Q: What does rev-vdW-DF2//r2SCAN+rVV10 give for the reaction N-H* + MoCl5 → N-MoCl4* + HCl (first ligand exchange) on β-Si3N4(0001) with 6.0 NH2 and 6.0 NH per nm² (1.50 nm² cell) (remark: not checked against measurements; includes a rearrangement after desorption; other bonds change too)?
A: The ΔE_des of the gaseous product is -0.74 eV.

Q: What does rev-vdW-DF2 give for YCp3 adsorbed on bare Cu(111) (coverage 1.14 per nm², intact) (remark: the same calculation in r2SCAN+rVV10 missed its lab check)?
A: The E_ads (negative for stable adsorption) is -0.82 eV.

Q: What does PBEsol (partly with r2SCAN force constants) + T-matrix and Boltzmann transport give for Be on Ga's site in β-Ga2O3 (space group C2/m) (tetrahedral Ga site, charge -1, no free-carrier scattering, 1e20 defects/cm³) (remark: the same calculation in r2SCAN missed its lab check on dopants that give free carriers; the defect's scattering is probably a little low; the change in the bonds probably reaches beyond the atoms calculated; the longest shear waves are probably too slow)?
A: The mean phonon relaxation rate due to defect scattering at 1 THz is 0.11 ns⁻¹.

Task: estimate the r²SCAN result for P migration by the interstitial mechanism in Rh (space group Fm-3m) (at the highest saddle for diffusion in three dimensions, P next to 4 Rh).
Answer: net Bader charge of phosphorus 0.90 e and V_Bader(P) 9.1 Å³

Task: estimate the HSE result for an O vacancy holding one H in amorphous Ga-Zn oxide (Ga:Zn = 5:1) (remark: a learned potential made the glass; not checked against measurements).
Answer: σ of the lowest single-hop energy barrier over sites, metal-bound H → hydroxyl, charge +1 0.26 eV and site-to-site variation (standard deviation) of the lowest single-step migration energy, H moving among metals at charge +1 0.54 eV

Task: estimate the B2GP-PLYP-D3(BJ)//ωB97X-D3(BJ) result for the gas-phase dissociative ionization e⁻ + NbFCl4 → NbCl4⁺ + F + 2 e⁻ (remark: not checked against measurements).
Answer: 0 K thermochemical threshold energy 12.20 eV

Task: estimate the GGA-PBEsol result for Ga diffusion within the Σ5 symmetric tilt grain boundary with (210) boundary plane and [001] tilt axis in fcc Al (remark: the same calculation in r2SCAN missed its lab check).
Answer: segregation energy from the Al lattice interior, most stable bulk site as reference (negative = stable segregation) -0.21 eV

Q: What does r2SCAN ΔSCF on r2SCAN+rVV10 geometries give for an N atom (bonded to O, and to 3 Ru of the surface) of intact adsorbed NO on Ru(0001), with a full layer of H in fcc hollows (coverage 0.99 per nm²) (remark: not checked against measurements; a bond of the surface opens)?
A: The N 1s BE shift from N with 3 bonded H neighbors in NH₃ vapor (WF of the adsorbate-free surface added) is -0.61 eV, the initial-state component of the N 1s XPS chemical shift with respect to N coordinated by 3 H in gaseous NH₃, after addition of the adsorbate-free substrate's work function is 5.01 eV and the relaxation contribution to the N 1s chemical shift relative to N bonded to 3 H in the free NH₃ molecule, after addition of the adsorbate-free substrate's work function is -5.62 eV.